Simulation summary

At the r2SCAN level, cuprous hexafluoroantimonate (P-31c) shows a wavelength (dip in reflectance) of 460 nm and a reflectance (dip in reflectance) of 0.0 %.